r²SCAN gives Dy₆IrO₁₂ (R3̄) a net moment without 4f moments of 0.00 μB per formula unit.